DFT-HSE06 run on hexagonal boron nitride, N monovacancy paired with a C dopant on a B site (V_N–C_B), at the measured lattice, charge +1, spin 1/2, about C2v symmetry, nucleus: B with 3 N at 1.44 to 1.50 Å, 2.45 Å from the atom with the most spin, mean of 2 alike (remark: in a test radical the isotropic part was over 25% off the all-electron value) finished: A(¹¹B) principal value (smallest in magnitude) = 4.46 MHz, boron-11 HFC principal value (second largest in magnitude) = 5.36 MHz, principal ¹¹B hyperfine coupling constant with the largest absolute value = 10.2 MHz, part of the ¹¹B hyperfine constant a_iso due to core-electron spin polarization = -1.18 MHz